[r2SCAN+rVV10//rev-vdW-DF2] splitting of surface-bound SiH4 into surface-bound SiH3 and H on the molybdenum (110) surface already carrying 2.3 cyclopentadienyl ligands per square nanometer, 1.75 nm² cell (remark: the same calculation in rev-vdW-DF2 missed its lab check on clean surfaces' barriers; the clean surface's value is doubtful; the clean surface's cell may differ in width): energy of the transition state less that on the clean surface, both relative to the gas = -0.05 eV